According to r2SCAN, B3C3N2 [P-4m2, #115] has a density of 3.33 g/cm³, an energy above competing phases of 190 meV/atom, a cohesive energy of 6.89 eV/atom and a states at Fermi level of 0.07 per eV per atom. At the r2SCAN level, V3In2Sn5 [P4/mbm] shows a density of 7.39 g/cm³, an energy above competing phases of 35 meV/atom, a cohesive energy of 3.56 eV/atom and a states at Fermi level of 0.33 per eV per atom.